Calculated properties

In experiments on SrLaGaO4 (K2NiF4 type, I4/mmm), the density is 6.388 g/cm³. Within DFT-HSE06, SrLaGaO4 (strontium lanthanum gallate) [Cmcm, orthorhombic] is found to have a calculated smallest valence-to-conduction band separation at the same k-point of 4.91 eV, a calculated energy gap including spin-orbit interaction of 4.84 eV, a D_calc of 6.44 g/cc and a formation energy with respect to competing phases of 35 meV per atom. Experiment gives BaSn(BO3)2 (R-3) a thermal conductivity of 5.4 W/(m K) (low-temperature cofired ceramic). Within Boltzmann equation in the hybrid HSE06, BaSn(BO3)2 [R-3, rhombohedral] is found to have a relative coherence contribution to the lattice thermal conductivity at 300 K (BTE, HSE06) of 5.17 %, a κL,max/κL,min at 300 K (HSE06, BTE) of 1.99, a phonon thermal conductivity κph at 300 K in the direction of poorest heat conduction, calculated with HSE06 of 2.77 W m⁻¹ K⁻¹, a mean ratio of phonon linewidth to phonon frequency at 300 K from the Boltzmann equation with HSE06 force constants of 2.06 % and an average κL at 300 K (HSE06, BTE) of 4.61 W m⁻¹ K⁻¹. Lu4MgGe4(010) surface [Pnma, orthorhombic] was studied in DFT-r2SCAN, where its surface energy σ equals 1.17 J/m^2. Within DFT-r2SCAN, Nb4AlC2 [Cmcm] is found to have a volume of 14.0 Å³/atom. Y5CdTe4 [I4/m] was studied in DFT-r2SCAN, where its resistivity ρ at 300 K equals 56.8 μΩ-cm. Within Eliashberg theory (on r2SCAN's linear response, with PBEsol's spin-orbit correction), LaAu2Zn3 [P6/mmm] is found to have a r2SCAN superconducting coherence length in the clean limit, including any spin-orbit correction of 64 nm, an electron–phonon coupling constant times mean square phonon energy (r2SCAN, including any spin–orbit correction) of 87 meV² and a r2SCAN logarithmically averaged phonon energy ħω_log, with the spin-orbit coupling correction if any of 7.9 meV. Within DFT-r2SCAN, ScNb2O6 [P4_2/mnm, tetragonal] is found to have a volume of 11.9 Å³/atom. Within DFT-r2SCAN, NaBeAs [P63/mmc] is found to have an E_f of -0.53 eV/atom. Within DFT-r2SCAN, Al2SiO5 [I4_1/amd, tetragonal] is found to have a total magnetic moment per atom of 0.00 μ_B/atom. Within DFT-r2SCAN, NiCo2S4 (nickel cobalt sulfide) [Fd-3m, cubic] is found to have a K0 of 135 GPa. In2Te2S [Cc, monoclinic] was studied in strained cells' levels (r2SCAN, without spin-orbit coupling), where its hole deformation potential equals 1.9 eV. Y3Cu2Ga [P-3m1, trigonal] was studied in DFT-r2SCAN, where its modulus of elasticity in shear equals 36 GPa and its elastic modulus equals 93 GPa.